Computed values

zinc-blende ZnSe, Li–In defect pair (Li_Zn–In_Zn), charge 0, atom: Se with 2 Zn at 2.45 Å, 1 Li at 2.49 Å and 1 In at 2.55 Å, 2.5 Å from the defect by r2SCAN meta-GGA → Bader charge of Se (ground state) -0.86 e, change in the Bader charge of Se (from the perfect crystal) -0.06 e